formula & space group & theory & magnetic moment per atom [Bohr magnetons per atom] \\
\hline
Zr6Si & I4/mmm & r2SCAN & 0.0 \\
ordered Cs2Te0.25Se0.75 & Pm-3m & r2SCAN & 0.0 \\
MnZrO3 & Ibca & r²SCAN+U & 0.0 \\
In3WN5 & P63/mmc & r2SCAN & 0.0 \\